First-principles data

Si(001)–SiO₂ interface model 4, Si atom (bonded to 3 Si at 2.33 to 2.36 Å; 0.0 Å from the defect's centre; 1.1 Å into the Si from the interface) at a Si dangling bond (backed by three Si, a centre of the Pb family) (charge -1; 1.1 Å into the Si from the interface) in a stack by r2SCAN ΔSCF on HSE06 geometries (remark: atoms' shifts narrowly missed their lab check; one small model of the interface; the frozen core made Si's shifts 12% too large in test molecules) → defect-induced shift in the Si 2p binding energy of the same atom -1.64 eV